[LAK + a wind-force scattering model] Mo (space group Im-3m), jump of one solute Ni atom into a neighboring Mo vacancy, 2.73 Å jump with fractional vector 0.5, 0.5, 0.5 (remark: the same calculation in r2SCAN missed its lab check; its sign is often wrong in transition metals): electron-wind coefficient K = Z*_wind ρ for current along the jump (negative for a push along the electron flow) = -157 uOhm cm
[harmonic transition-state theory on optB88-vdW//rev-vdW-DF2] reaction Rh(MeCp)(chd)* + O* → Rh(MeCp)* + cyclo[CH(O)CHCH2CH2CHCH]* on Rh(211), chd: 1,3-cyclohexadiene (remark: the same calculation in rev-vdW-DF2 missed its lab check on barriers; the barrier may be too low, as DFT didn't follow the whole path; a lower minimum lies just before the saddle; DFT didn't follow the whole path): log10 k_fwd (s⁻¹ per site, unit coverages) at 200 °C = -2.4, log10 k_fwd (s⁻¹ per site, unit coverages) at 300 °C = 0.2, log10 k_fwd (s⁻¹ per site, unit coverages) at 400 °C = 2.1
[HISS] low quartz (silicon dioxide), lead incorporated on the silicon sublattice (PbSi), N↑ − N↓ equivalent to 1 μB at q = -1 and 0 μB at q = -2 (remark: such values missed their lab check): vertical emission energy for radiative capture of an electron by the defect in charge state -1 = 1.34 eV, E_abs for electron photoemission to the conduction band from q = -2 (vertical) = 5.36 eV, vertical PL energy, valence band hole captured by the defect at q = -2 = 3.61 eV, E_opt (vertical), hole photoionization to the valence band from charge -1 = 7.63 eV
[rev-vdW-DF2//r2SCAN+rVV10] Si(111), with one Cl on each top Si atom, etch step (*Si)SiCl3 → *SiCl + SiCl2(g) (SiCl2 leaving; once the site has reacted with 2 HCl), 1.15 nm² cell (remark: not checked against measurements; includes the strain of a crowded layer): reaction energy excluding product desorption = -0.16 eV
[LAK with a full core hole on r2SCAN geometries] underdense amorphous InGaZnO4 of density 4.75 g/cm³, O atom (neighbours In at 2.11 Å (which has 5 O), In at 2.14 Å (6 O), In at 2.17 Å (5 O), In at 2.23 Å (5 O)), defect-free, quenched sample 3, rearranged to a lower-energy structure, broadened by 1 eV, energy axis aligned to the experimental ZnO peak (remark: such values missed their lab check; a learned potential made the glass): rising-edge energy at 0.25 Mb in the O K-edge absorption spectrum = 531.52 eV, center of gravity of the O K-edge absorption from 528 to 548 eV = 538.50 eV, energy of the 1st of 2 peaks in the oxygen K-edge X-ray absorption spectrum = 533.4 eV, E_peak (O K-edge XAS, 2nd of 2 peaks) = 539.1 eV
[DFT-LDA] AbA BaB AbA BaB AbA stacking polytype of 5-layer WS2, anion positions in capital letters, lowest atomic plane first (remark: not checked against measurements): perpendicular separation of neighbouring atomic planes across the gap between layers 1 and 2 from the bottom = 2.948 angstrom, perpendicular separation of neighbouring atomic planes across the gap between layers 2 and 3 from the bottom = 2.954 angstrom, perpendicular separation of neighbouring atomic planes across the gap between layers 3 and 4 from the bottom = 2.954 angstrom, perpendicular separation of neighbouring atomic planes across the gap between layers 4 and 5 from the bottom = 2.948 angstrom
[PBE0-D3(BJ)//ωB97X-D3(BJ)] the gas-phase ion-pair formation e⁻ + GeCl4(NH3) → GeCl3(NH3)⁺ + Cl⁻ + e⁻ (remark: not checked against measurements): 0 K thermochemical threshold energy = 6.30 eV
[scalar-relativistic CCSD(T)] an isolated pair of neutral Sn and Au atoms, lowest electronic state found, head-on collision, by centre-of-mass energy (remark: not checked against measurements): distance of closest approach at 1 eV = 1.983 angstrom, distance of closest approach at 3 eV = 1.903 angstrom, distance of closest approach at 10 eV = 1.742 angstrom, distance of closest approach at 30 eV = 1.536 angstrom, distance of closest approach at 100 eV = 1.273 angstrom, distance of closest approach at 300 eV = 1.020 angstrom
[a mean-field microkinetic model on RPBE//rev-vdW-DF2 (worse than guessing on published processes)] thermal ALD of Ru on Ru(10-15) from Ru(Me-amd)2(CO)2, then CH3OH, doses: 10 Pa for 2 s then 100 Pa for 10 s, with 5 s purges, Me-amd: N,N'-dimethylacetamidinate (remark: this model missed its lab check; every site acts as a step edge in the model; the precursor already loosens a ligand as it lands; the model has no sink for the precursor's carbon, so any that stays limits growth; self-limited growth; growth that counts as self-limited may still rise with the dose): net per-cycle Ru growth at 400 °C = 0.47 atoms/nm²
[transition-state theory on rev-vdW-DF2//r2SCAN+rVV10] otherwise bare In0.25Ga0.75N(10-10), reaction H* + H* → H2(g) (recombinative desorption) at two bonded surface atoms (Ga-H and N-H), cell cross-section 1.39 nm² parallel to the surface (remark: r2SCAN+rVV10 missed its lab check on barriers; one random arrangement of the alloy): log10 of the rate constant in s⁻¹ at 700 °C = 1.9, log10 of the rate constant in s⁻¹ at 900 °C = 3.9, log10 of the rate constant in s⁻¹ at 1100 °C = 5.3
[a mean-field microkinetic model on rev-vdW-DF2 (worse than guessing on published processes)] thermal ALD of PtSi on Si-terminated PtSi(011) (b < a < c setting) using sequential PtCl2(CO)2, SiH4 and H2 pulses, doses: 10 Pa for 2 s then 100 Pa for 10 s then 100 Pa for 10 s, with 5 s purges (remark: this model missed its lab check; growth from the precursor alone may be false; the model has no sink for the precursor's carbon, so any that stays limits growth; some by-products' volatility is assumed; saturation is unsure, as dense layers rebuild the surface; a dose's limit may be the assumed depth at some temperatures): T_min of the ALD window (scan range 50–400 °C) = 275 °C
[ωB97M-V//ωB97X-D3(BJ)] gas-phase dissociative electron attachment e⁻ + CuCl(py) → Cu(py) + Cl⁻, py: pyridine (remark: not checked against measurements): 0 K thermochemical threshold energy = 1.48 eV